First-principles data

hydroxylated monoclinic HfO2(-111) surface (2.3 terminal OH/nm², 2.3 bridging OH/nm²), surface Hf atom (bonded to 6 O, and to O of the adsorbate; 1.5 Å below the adsorbate-free surface's top heavy atom; one of 2 alike) beside intact adsorbed Hf(OiPr)4, surface concentration Γ = 0.57 nm⁻²
functional: r2SCAN ΔSCF on r2SCAN+rVV10 geometries
remark: its lab check passed, but had no case like this; less sure for a transition metal in a compound
Hf 4f7/2 CLS relative to the substrate component: 0.03 eV
Hf 4f7/2 XPS shift due to initial-state effects, measured from the substrate's own peak: -0.05 eV
final-state contribution to the Hf 4f7/2 core-level shift relative to the substrate peak: 0.08 eV